When KInMoWO8 (space group P3m1) is calculated with HSE06 (remark: doubtful: it includes the strain energy of another functional's geometry), the ΔE_mix vs. P-3m1 KInMo2O8 and P-3m1 KInW2O8 is 0.124 meV per atom.
We ran PBEsol on ordered GaP0.25As0.5Sb0.25 (space group I-4, #82) (remark: without LO-TO splitting) and found that its top zone-centre optical mode is 334 cm^-1.